Compound & Case & Functional & Remark & Binding energy E_b of the ruthenium 3d5/2 level with respect to the Fermi energy after calibration to one experimental line [eV] & ΔBE(Ru 3d5/2) vs. the substrate peak [eV] \\
\hline
clean Ru(0001) surface & surface Ru atom (bonded to 9 Ru, and to Cl of the adsorbate; level with the adsorbate-free surface's top heavy atom; one of 3 alike) beside the adsorbed product of the step MoO2Cl2 → MoO2Cl* + Cl*, adsorbed at an areal density of 0.99/nm² & RPBE ΔSCF on r2SCAN+rVV10 geometries & its lab check passed, but had no case like this; the product may have lower forms & 279.74 & -0.26 \\